Calculated properties

formula  space group  case  theory  remark  result
hexagonal-diamond Ge  P63/mmc  +3% biaxial strain in the (11-20) plane  GFN1-xTB (tight binding)  -  energy relative to the unstrained cell 17.17 meV/atom; mean in-plane stress, positive in tension 3.638 GPa
anticotunnite Li2O  -  ε_[001] = -0.75%, uniaxial  DFT-r2SCAN  -  hole mass (harmonic mean over directions) 1.567 m_e
Ac2SeTeH2  P-3m1, trigonal  -  DFT-PBEsol  -  elastic constant C13 41.40 GPa; elastic constant C33 104.8 GPa; elastic constant C44 48.41 GPa; Poisson's ratio (Hill average) 0.231; longitudinal speed of sound in a polycrystal 3.913 km/s; transverse speed of sound in a polycrystal 2.316 km/s
NbF4  I4/mmm, tetragonal  -  HISS  -  density of states within about 0.2 eV of the Fermi level 0.268 states/eV per atom
D019 WIr3  P63/mmc  -  DFT (LDA)  doubtful  density of states within about 0.2 eV of the Fermi level 0.606 states/eV per atom
TaAg3S3Te  R3m, rhombohedral  -  DFT-PBEsol  -  formation energy -0.4 eV per atom
TcMgF6  R-3, rhombohedral  at 10 gigapascals  DFT-PBEsol  -  volume 11 Å³ per atom
Rh3Ni7  C2/m  -2% biaxial strain in the (100) plane  DFT-PBEsol  -  longest distance from Rh to its first shell of neighbours 2.610 Å; strain normal to the (100) plane 1.666 %